Calculated properties

## Cs₂AgAuTe₂ (cesium silver gold telluride) (P6̄m2), under uniaxial strain of +0.5% in the [0001] direction
DFT-r2SCAN results
elastic strain energy: 0.089 meV/atom
tension-positive uniaxial stress: 0.154 GPa

## Mg₂HfO₄ (magnesium hafnium oxide) (C2/m), -2.25% (100) biaxial strain, out-of-plane dimension fixed
optB88-vdW results
elastic strain energy: 13.31 meV/atom
average of the two in-plane principal stresses (tension taken as positive): -8.123 GPa

## GaAl₂PAs₂ (I4̄m2), (001) biaxial strain, ε = +3.6%
GFN1-xTB (tight binding) results
elastic strain energy: 14.28 meV/atom
average of the two in-plane principal stresses (tension taken as positive): 2.689 GPa

## SrAl₂Te₄ (strontium aluminum telluride) (P4/nbm), -3% (110) biaxial strain, out-of-plane dimension fixed
DFT-PBEsol results
elastic strain energy: 14.95 meV/atom
average of the two in-plane principal stresses (tension taken as positive): -2.713 GPa

## AgInSe2 (R-3m), +1.5% uniaxial strain along [1-100], other dimensions held
DFT-HSE06 results
elastic strain energy: 1.581 meV/atom
tension-positive uniaxial stress: 1.464 GPa

## MgPb₃SnS₅ (magnesium lead tin sulfide) (R3m), under uniaxial strain of -3.6% in the [0001] direction
DFT (LDA) results
elastic strain energy: 6.090 meV/atom
tension-positive uniaxial stress: -2.305 GPa

## Mg2SSe (I-42d), -3% biaxial strain in the (001) plane, other dimensions held
DFT-PBEsol results
elastic strain energy: 16.37 meV/atom
average of the two in-plane principal stresses (tension taken as positive): -3.794 GPa

## ZrNbV₄ intermetallic (F4̄3m), under uniaxial strain of +1% in the [111] direction
PET-OMAD-S (machine-learned potential) results
elastic strain energy: 0.121 meV/atom
tension-positive uniaxial stress: 0.347 GPa

## lanthanum ditelluride (C2/m), under uniaxial strain of -0.75% in the [100] direction
DFT-PBEsol results
elastic strain energy: 0.075 meV/atom
tension-positive uniaxial stress: -0.088 GPa

## ZrGeO4 (I41/a), +0.75% biaxial strain in the (001) plane
PET-MAD-S 1.6 (machine-learned potential) results
elastic strain energy: 1.688 meV/atom
average of the two in-plane principal stresses (tension taken as positive): 3.410 GPa

## MgCdSe2 (P-4m2), -1.5% biaxial strain in the (100) plane
DFT-r2SCAN results
elastic strain energy: 2.977 meV/atom
average of the two in-plane principal stresses (tension taken as positive): -1.147 GPa

## Pd3Si2 (R-3m), +1.2% biaxial strain in the (0001) plane
DFT-HSE06 results
remark: doubtful
elastic strain energy: 2.874 meV/atom

## tetragonal calcium wolframate, (001) biaxial strain, ε = +1.5%
DFT (LDA) results
elastic strain energy: 3.160 meV/atom
average of the two in-plane principal stresses (tension taken as positive): 2.965 GPa

## Sc₂HfInC (scandium hafnium indium carbide) (P4/mmm), uniaxial ε_[110] = +1.5%, ε_⊥ = 0
MACE-MPA-0 (machine-learned potential) results
elastic strain energy: 2.727 meV/atom
tension-positive uniaxial stress: 3.072 GPa

## D1a WNi₄, under uniaxial strain of -1% in the [100] direction
CHGNet 0.3.0 (machine-learned potential) results
elastic strain energy: 0.368 meV/atom
tension-positive uniaxial stress: -1.097 GPa

## HfZrTi2S8 (P3m1), -1% uniaxial strain along [11-20]
DFT (LDA) results
elastic strain energy: 0.901 meV/atom
tension-positive uniaxial stress: -1.438 GPa